First-principles data

formula; symmetry; case; functional; remark; result; measured
ZnSiS3; R-3; -; DFT-HSE06; -; "computed smallest direct gap 3.146 eV; hole mass (harmonic mean over directions) 0.506 m_e; shear modulus (Hill average) 19.62 GPa; Young's modulus (Hill average) 49.90 GPa; elastic constant C11 191.0 GPa; elastic constant C12 70.36 GPa"; -
Mg2RuGa intermetallic; P63/mmc; -; DFT-r2SCAN; -; "lattice constant a 4.322 Å; lattice constant c 8.659 Å; density 5.201 g/cm³; mean distance to the nearest neighbour 2.680 Å"; -
Ta4GeSn3; P-43m; -; DFT-PBEsol; doubtful; density of states within about 0.2 eV of the Fermi level 1.016 states/eV per atom; -
NbAl2; Cmmm; -; DFT-HSE06; -; density of states within about 0.2 eV of the Fermi level 0.285 states/eV per atom; -
CaLaAuCu intermetallic; Amm2; on the lattice of CaLaPdCu; DFT-HSE06; -; "density of states within about 0.2 eV of the Fermi level 0.604 states/eV per atom; mean Fermi velocity 3.771 10⁵ m/s"; -
rock-salt TaC; Fm-3m; -; r2SCAN-L; -; computed band gap 0.0 eV; -
KRb3Tl4S4; P3m1; -; DFT-r2SCAN; -; "hole mass (harmonic mean over directions) 1.206 m_e; highest zone-centre vibration of the computed cell 218.9 cm⁻¹; energy of mixing from RbTlS and KTlS in the P3m1 structure 0.533 meV/atom"; -
AgCr4NiTe8 (silver chromium nickel telluride); F-43m; -; DFT-HSE06; doubtful; computed band gap 0.0 eV; -
ZnIr2Ga; Fm-3m; -; DFT-HSE06; without LO-TO splitting; highest zone-center phonon frequency 225 cm⁻¹; -
Zr6Nb intermetallic; R-3; -; MACE-MPA-0 (machine-learned potential); without LO-TO splitting; highest zone-center phonon frequency 132 cm⁻¹; -
InGa5Se6 (indium gallium selenide); Cm; -; r2SCAN+D3(BJ); -; "hole mass (harmonic mean over directions) 0.507 m_e; highest zone-centre vibration of the computed cell 309.2 cm⁻¹; energy of mixing from GaSe and InSe in the C2/m structure 0.055 meV/atom"; -
Mg3Ir2PtIn3 intermetallic; P-62m; -; WC; -; density of states within about 0.2 eV of the Fermi level 0.444 states/eV per atom; -
Ru3Pt intermetallic; Pm-3m; on the lattice of Fe3Pt; DFT-HSE06; -; "density of states within about 0.2 eV of the Fermi level 0.731 states/eV per atom; mean Fermi velocity 7.635 10⁵ m/s"; -
LuHfNbO6; P-31c; -; DFT-PBEsol; -; mean electron effective mass 1.28 electron masses; -
MgCdInBi intermetallic; Pmmm; -2.4% uniaxial strain along [001], other dimensions held; DFT-HSE06; -; lowest optical phonon at the zone centre (negative if imaginary) 16.54 cm⁻¹; -
CaCu2Zn2; I4/mmm; -; PET-MAD-S 1.6 (machine-learned potential); -; bulk modulus 72 GPa; -
La10CuAu intermetallic; I4/mmm; -; DFT-r2SCAN; -; formation energy -0.1 eV per atom; -
RuRhP; F-43m; -; DFT-r2SCAN; -; formation energy -0.6 eV per atom; -
LaCuAs (lanthanum copper arsenide); P63/mmc; -; HISS; -; bulk modulus 92 GPa; -
Y2Sc2O (yttrium scandium oxide); P4/mmm; -; DFT-PBEsol; -; bulk modulus 74 GPa; -
magnesium metastannate; P21/m; -2.4% uniaxial strain along [010]; DFT-PBEsol; -; computed band gap 2.5 eV; MgSnO3 (phase not stated): optical gap 3.38 eV (film, direct allowed, spray-deposited from 1:1 Mg:Sn solution, annealed at 500 C, Tauc plot)
Ca4N2BrI; R-3m; -; DFT-PBEsol; -; "hole mass (harmonic mean over directions) 0.587 m_e; shear modulus (Hill average) 37.71 GPa; Young's modulus (Hill average) 93.02 GPa; elastic constant C11 123.4 GPa; elastic constant C12 36.72 GPa"; -
TaNbTiSi6 (tantalum niobium titanium silicide); P2; -; DFT-PBEsol; -; "density of states within about 0.2 eV of the Fermi level 0.248 states/eV per atom; shear modulus (Hill average) 144.3 GPa; Young's modulus (Hill average) 341.6 GPa; Poisson's ratio (Hill average) 0.184; longitudinal speed of sound in a polycrystal 7.637 km/s; transverse speed of sound in a polycrystal 4.753 km/s"; -
LiCuIn2Te4 (lithium copper indium telluride); I-42m; -; TM; -; volume 31 Å³ per atom; -